Simulation summary

monoclinic In8AsP2Sb5 (space group Cm, #8) by DFT-PBEsol => volume per atom 31.4 Å³ per atom
tetragonal MnNiN2 (space group I-42d, #122), (110) slab, 7.5 Å slab by HSEsol => E_vac − E_F 5.21 eV